DFT results

Compound	Symmetry	Theory	Result
Bi<sub>3</sub>SbTe<sub>6</sub>	R3m, No. 160	the study of doping limits (r²SCAN+rVV10, against HSE06's band edges)	p-type doping limit relative to the valence band maximum -0.18 eV; n-type doping limit below the CBM 0.06 eV
C<sub>6</sub>H<sub>4</sub>N<sub>2</sub>S<sub>4</sub>	P2<sub>1</sub>/c, No. 14	the study of doping limits (r²SCAN+rVV10, against HSE06's band edges)	p-type doping limit relative to the valence band maximum 0.39 eV
LaVN<sub>3</sub>	P1, No. 1	the study of doping limits (r²SCAN, against HSE06's band edges)	p-type doping limit relative to the valence band maximum 1.10 eV
Ca<sub>2</sub>MgAsN	P2<sub>1</sub>/m, No. 11	the study of doping limits (r²SCAN, against HSE06's band edges)	p-type doping limit relative to the valence band maximum -0.16 eV; n-type doping limit below the CBM -0.02 eV
Ba<sub>3</sub>Ir(CN)<sub>3</sub>	P6<sub>3</sub>/m, No. 176	the study of doping limits (r²SCAN, against HSE06's band edges)	p-type doping limit relative to the valence band maximum -0.24 eV
Zr<sub>3</sub>N<sub>4</sub> (zirconium(IV) nitride)	Pnma, No. 62	the study of doping limits (r²SCAN, against HSE06's band edges)	p-type doping limit relative to the valence band maximum 0.76 eV; n-type doping limit below the CBM -0.24 eV
Ba<sub>2</sub>Cu<sub>2</sub>ZrSe<sub>5</sub>	C2/m, No. 12	the study of doping limits (r²SCAN, against HSE06's band edges)	p-type doping limit relative to the valence band maximum -0.32 eV
MgCd3S4	Pmn21	the study of doping limits (r²SCAN+rVV10, against HSE06's band edges)	p-type doping limit relative to the valence band maximum 0.09 eV; n-type doping limit below the CBM -0.50 eV; max(n-type doping limit below CBM, p-type doping limit above VBM) 0.09 eV
K<sub>2</sub>Sn<sub>2</sub>Se<sub>3</sub>	I2<sub>1</sub>3, No. 199	the study of doping limits (r²SCAN+rVV10, against HSE06's band edges)	p-type doping limit relative to the valence band maximum 0.09 eV
Ag<sub>2</sub>BeSnTe<sub>4</sub>	I-4, No. 82	the study of doping limits (r²SCAN+rVV10, against HSE06's band edges)	p-type doping limit relative to the valence band maximum -0.12 eV; n-type doping limit below the CBM 0.37 eV
Ba2SrTeO6	R-3	the study of doping limits (r²SCAN, against HSE06's band edges)	p-type doping limit relative to the valence band maximum 1.01 eV; n-type doping limit below the CBM 1.51 eV
La<sub>2</sub>Te<sub>2</sub>S	Pnma, No. 62	the study of doping limits (r²SCAN+rVV10, against HSE06's band edges)	p-type doping limit relative to the valence band maximum -0.41 eV; n-type doping limit below the CBM -1.39 eV; max(n-type doping limit below CBM, p-type doping limit above VBM) -0.41 eV